DFT results

compound, symmetry, system, method, remark, plasma energy from the DMFT conductivity integrated up to 0.5 eV [eV]
Bi2MnY6, P-62m, -, "r2SCAN+DMFT at 600 K with a fixed double counting, paramagnetic, from the conductivity under 0.5 eV", -, 2.79
Mn4Fe2Ga3, P-3m1, -, "r2SCAN+DMFT at 600 K with a fixed double counting, paramagnetic, from the conductivity under 0.5 eV", -, 3.53
MnNi3Ga, Cmmm, "double counting: fixed, bands: r2scan, kelvin: 600, wavelength: 5000", "r2SCAN+DMFT at 600 K with a fixed double counting, paramagnetic, from the conductivity under 0.5 eV", -, 4.09
Dy2Fe3Ni, R-3m, -, "r2SCAN+DMFT at 600 K with a fixed double counting, paramagnetic, from the conductivity under 0.5 eV", -, 4.31
VRuO4, Cmmm, "double counting: following, bands: r2scan, kelvin: 600, wavelength: 633", "r2SCAN+DMFT at 600 K with no U on the anions, paramagnetic, from the conductivity under 0.5 eV", -, 3.17
Sn6Mn6Er, P6/mmm, -, "r2SCAN+DMFT at 600 K with a fixed double counting, paramagnetic, from the conductivity under 0.5 eV", -, 3.24
HoFe2B2, I4/mmm, -, "r2SCAN+DMFT at 600 K with a fixed double counting, paramagnetic, from the conductivity under 0.5 eV", -, 4.09
PdCa2O4, I4/mmm, -, "r2SCAN+DMFT at 600 K with no U on the anions, paramagnetic, from the conductivity under 0.5 eV", -, 2.19
HoFe2Ge2, I4/mmm, -, "r2SCAN+DMFT at 600 K with a fixed double counting, paramagnetic, from the conductivity under 0.5 eV", -, 3.39
CoMn3Si4, R3, -, "r2SCAN+DMFT at 600 K with a fixed double counting, paramagnetic, from the conductivity under 0.5 eV", -, 2.77
corundum-type Ti2O3, -, -, "r2SCAN+DMFT at 600 K with no U on the anions, paramagnetic, from the conductivity under 0.5 eV", -, 2.11
TaNiO4, I4_1md, -, "r2SCAN+DMFT at 600 K with no U on the anions, paramagnetic, from the conductivity under 0.5 eV", "as a metal, which may be false", 0.94
Co5Ge, Cmmm, -, "r2SCAN+DMFT at 600 K with a fixed double counting, paramagnetic, from the conductivity under 0.5 eV", -, 5.01
SnAlMn, P4/nmm, -, "r2SCAN+DMFT at 600 K with a fixed double counting, paramagnetic, from the conductivity under 0.5 eV", -, 2.67
CoMn2B2, Cmmm, -, "r2SCAN+DMFT at 600 K with a fixed double counting, paramagnetic, from the conductivity under 0.5 eV", -, 4.56
MoTi3N4, Pm-3m, -, "r2SCAN+DMFT at 600 K with no U on the anions, paramagnetic, from the conductivity under 0.5 eV", -, 6.51
Ga3Fe2Mn, Cmmm, -, "r2SCAN+DMFT at 600 K with a fixed double counting, paramagnetic, from the conductivity under 0.5 eV", -, 3.69
Ni2Sr3O5, Immm, -, "r2SCAN+DMFT at 600 K with no U on the anions, paramagnetic, from the conductivity under 0.5 eV", -, 1.12
CoFeSi, P-3m1, "double counting: fixed, bands: r2scan, kelvin: 600, wavelength: 5000", "r2SCAN+DMFT at 600 K with a fixed double counting, paramagnetic, from the conductivity under 0.5 eV", -, 3.37
MgNbN2, R-3m, -, "r2SCAN+DMFT at 600 K with no U on the anions, paramagnetic, from the conductivity under 0.5 eV", -, 4.83
Al3Fe12Cr2Dy2, R-3m, -, "r2SCAN+DMFT at 600 K with a fixed double counting, paramagnetic, from the conductivity under 0.5 eV", -, 3.80
Cu3Ti2, P4/nmm, "double counting: fixed, kelvin: 600, wavelength: 1550", "r2SCAN+DMFT at 600 K with a fixed double counting, paramagnetic, from the conductivity under 0.5 eV", -, 3.44
MnFe3Si4, R3, "double counting: fixed, bands: pbesol, kelvin: 600, wavelength: 5000", "PBEsol+DMFT at 600 K with a fixed double counting, paramagnetic, from the conductivity under 0.5 eV", -, 2.99
Fe3GeTe2, P6_3/mmc, -, "r2SCAN+DMFT at 600 K with no U on the anions and a fixed double counting, paramagnetic, from the conductivity under 0.5 eV", -, 2.94